First-principles data

We ran HISS on an O vacancy near the interface of Al2O3 on cation-terminated In0.5Ga0.5As(001) (4.5 Å into the amorphous Al2O3 from interface 2, the lower cation-terminated (001) face of In0.5Ga0.5As against Al2O3, at a site bonded to 3 Al) (remark: one site in one model; one charge is only metastable; the same calculation in HSE06 missed its lab check) and found that its Et − Ev (+1/0), In0.5Ga0.5As is 2.34 eV.